According to r2SCAN meta-GGA, HoIr2P2 (space group P-3m1) has a formation energy of -1.08 eV per atom.
At the r2SCAN meta-GGA level, gadolinium arsenate (space group I4₁/amd, #141) shows a volume of 13.6 Å³ per atom.
At the r2SCAN meta-GGA level, Sc₃BO₆ (space group Pnma, #62) shows a formation energy of -3.53 eV per atom.
According to r2SCAN+rVV10, Cd₃(SH)S₂Cl(001) surface (space group P2₁/m, #11) has a semilocal electron affinity of 4.21 eV and a semilocal ionisation energy of 6.30 eV.
According to r2SCAN meta-GGA, PdRhO₄(101̄) surface (space group P2/m, #10) has a surface energy of 1.08 J/m².
At the HSE06 hybrid DFT level, ordered Hf₀.₂₅Ti₀.₇₅O₂ (space group C222, #21) shows a computed least direct gap of 3.81 eV and a computed band gap with spin-orbit coupling of 3.81 eV.
At the r2SCAN meta-GGA level, LuSc₂N (space group P6₃/mmc, #194) shows a net magnetic moment of 0.00 μB per atom.
At the r2SCAN meta-GGA level, TaNi₆Te₂(010) surface (space group Cmmm, #65) (remark: on (010), next to Ni) shows a barrier to splitting gaseous H2O in r2SCAN of 1.24 eV, a barrier to splitting adsorbed H2O in r2SCAN of 1.62 eV, a transition-state energy for splitting H2O in r2SCAN of 1.24 eV and an energy of H2O's fragments side by side in r2SCAN of 1.14 eV.